DFT results

r2SCAN+rVV10 gives K4Li2WNiAs4 (I222) a ρ of 4.23 g/cm³, an energy relative to competing phases of 31 meV per atom and a cohesive energy of the solid of 3.25 eV/atom.
r2SCAN+rVV10 predicts that the rubidium magnesium telluride Rb2Mg3Te4 (Pm) has a ρ of 3.90 g/cm³, an energy relative to competing phases of 17 meV per atom and a cohesive energy of the solid of 3.07 eV/atom.
GGA-PBEsol gives intermetallic Ta4Ru3 (R-3m) a ρ of 15.39 g/cm³, an energy relative to competing phases of 99 meV per atom and a density of states at the Fermi level of 0.65 per eV per atom.
r2SCAN+rVV10 gives the calcium tin sulfide CaSn2S4 (Cmmm) a ρ of 4.17 g/cm³, an energy relative to competing phases of 196 meV per atom, a cohesive energy of the solid of 3.95 eV/atom and a density of states at the Fermi level of 0.26 per eV per atom.
r2SCAN meta-GGA gives o-MgB12C2 a ρ of 2.72 g/cm³, an energy relative to competing phases of -37 meV per atom and a cohesive energy of the solid of 6.28 eV/atom.
r2SCAN meta-GGA gives the lithium copper sulfide LiCu3S8 (R-3) a ρ of 3.82 g/cm³, an energy relative to competing phases of 32 meV per atom, a cohesive energy of the solid of 3.36 eV/atom and a density of states at the Fermi level of 0.54 per eV per atom.
r2SCAN+rVV10 gives the strontium tin iodide Sr3SnI2 (Fddd) a ρ of 4.37 g/cm³, an energy relative to competing phases of 18 meV per atom and a cohesive energy of the solid of 3.38 eV/atom.
r2SCAN meta-GGA gives Lu5CN4 (I4/mmm) a ρ of 11.59 g/cm³, an energy relative to competing phases of 70 meV per atom, a cohesive energy of the solid of 6.53 eV/atom and a density of states at the Fermi level of 0.28 per eV per atom.
r2SCAN meta-GGA gives CaDy3Ni6P6O2 (Pmma) a ρ of 7.09 g/cm³, an energy relative to competing phases of 17 meV per atom and a density of states at the Fermi level of 0.41 per eV per atom.
r2SCAN+rVV10 predicts that Ruddlesden-Popper dibarium stannate has a ρ of 6.66 g/cm³, an energy relative to competing phases of -29 meV per atom and a cohesive energy of the solid of 5.43 eV/atom. Experiment gives Ba2SnO4 (I4/mmm) a density of 6.4 g/cm³ (nanostructure, experimental, nanocrystalline powder, hydrostatic in toluene).
r2SCAN meta-GGA predicts that Zn2Si2AsP3 (C2) has a ρ of 3.78 g/cm³, an energy relative to competing phases of 4 meV per atom and a cohesive energy of the solid of 3.53 eV/atom.
r2SCAN meta-GGA gives the sodium gold tin chloride NaAuSn2Cl6 (Pa-3) a ρ of 3.73 g/cm³, an energy relative to competing phases of 55 meV per atom and a cohesive energy of the solid of 3.06 eV/atom.
r2SCAN meta-GGA predicts that the indium niobium sulfide InNbS2 (P-6m2) has a ρ of 5.41 g/cm³, an energy relative to competing phases of -25 meV per atom, a cohesive energy of the solid of 4.73 eV/atom and a density of states at the Fermi level of 0.38 per eV per atom.
r2SCAN+D4 predicts that SbBrF2 (P21) has a ρ of 4.23 g/cm³ and an energy relative to competing phases of 31 meV per atom.
r2SCAN meta-GGA gives the lithium barium gallium phosphide LiBaGaP2 (I-4m2) a ρ of 4.33 g/cm³, an energy relative to competing phases of -36 meV per atom and a cohesive energy of the solid of 3.61 eV/atom.
r2SCAN+rVV10 predicts that MoNOF7 (P1) has a ρ of 3.51 g/cm³, an energy relative to competing phases of -20 meV per atom and a cohesive energy of the solid of 4.05 eV/atom.
r2SCAN meta-GGA gives the cadmium zinc sulfide Cd2ZnS3 (Imm2) a ρ of 4.60 g/cm³, an energy relative to competing phases of 12 meV per atom and a cohesive energy of the solid of 2.92 eV/atom.
r2SCAN+rVV10 gives intermetallic KAgAu (Cmcm) a ρ of 7.57 g/cm³, a cohesive energy of the solid of 2.76 eV/atom and a density of states at the Fermi level of 0.292 per eV per atom.
r2SCAN+rVV10 gives Mo3Te2Se4 (Cm) a ρ of 7.00 g/cm³, an energy relative to competing phases of 16 meV per atom and a cohesive energy of the solid of 4.35 eV/atom.
r2SCAN meta-GGA gives intermetallic Lu4ScRu3 (P4/mmm) a ρ of 10.56 g/cm³, an energy relative to competing phases of 103 meV per atom, a cohesive energy of the solid of 5.41 eV/atom and a density of states at the Fermi level of 0.64 per eV per atom.
GGA-PBEsol predicts that the lutetium nickel zinc germanide LuNiZnGe2 (I-4m2) has a ρ of 9.25 g/cm³ and a density of states at the Fermi level of 0.21 per eV per atom.
r2SCAN meta-GGA predicts that the lutetium tantalum niobium oxide Lu3TaNb2O12 (C2/c) has a ρ of 8.44 g/cm³, an energy relative to competing phases of 1 meV per atom and a cohesive energy of the solid of 7.23 eV/atom.
r2SCAN+U predicts that TaV3O4(PO4)4 (P4) has a ρ of 4.07 g/cm³ and an energy relative to competing phases of 14 meV per atom.
r2SCAN+rVV10 predicts that the potassium silver aluminum oxide K3AgAl4O8 (P21) has a ρ of 3.47 g/cm³, an energy relative to competing phases of 37 meV per atom and a cohesive energy of the solid of 5.39 eV/atom.